Simulation summary

| Crystal | Case | Method | Remark | Result |
|---|---|---|---|---|
| the reaction Nb(CH3)2Cl* → Nb(CH3)Cl* + CH3* on Si-terminated NbSi2(10-12) | - | r2SCAN+rVV10//rev-vdW-DF2 | the same calculation in rev-vdW-DF2 missed its lab check; the surface itself rearranges | reaction barrier measured from the adsorbed reactant 0.62 eV |
| Hf0.75Zr0.25O2 in the polar orthorhombic Pca2_1 phase | stress-free cell, one SQS of composition Hf24Zr8O64, uniform +P to -P reversal, polar ↔ spacer layers | r2SCAN meta-GGA | not checked against measurements; another path to the same state is lower | switching barrier E_b 66.9 meV per formula unit |
| ligand substitution [Hf(OH)2(H2O)6]²⁺ + C2H2O4 ⇄ [Hf(C2O4)(H2O)6]²⁺ + 2 H2O in aqueous medium | ligand, in any protonation state: oxalate | ωB97M-V/SMD//B3LYP-D4 with 12 explicit outer waters plus a DLPNO-CCSD(T) correction found without them | not checked against measurements, and ωB97M-V/SMD's mean absolute error on binding constants is 1.8 log units | log K at 25 °C 14.4 |
| In in place of one Co atom 0.1 Å below the Co/Si-terminated CoSi(100) surface | In relaxes off the site | RPBE on rescaled rev-vdW-DF2 geometries | the same calculation in rev-vdW-DF2 missed its lab check on pure metals; the clean slab may be magnetic | energy to replace one cobalt atom with indium, referred to gaseous InH3 less 3/2 H2 and to ferromagnetic solid cobalt -1.23 eV |